Simulation summary

When LuRe4Al8 [No. 139] (4 GPa) is calculated with DFT (PBEsol), the average volume per atom is 15.6 Å³/atom.